Calculated properties

DFT (r2SCAN) gives In2Zn2YLa in P-3m1, #164 a density of electronic states g(E) within roughly 0.2 eV on either side of the Fermi level of 0.521 states/eV per atom.
MACE-MPA-0 (machine-learned potential) predicts that a BiNiO4(1 1 0) slab in I41md, #109 (9.5 Å slab) has a surface energy σ of 0.53 J/m2.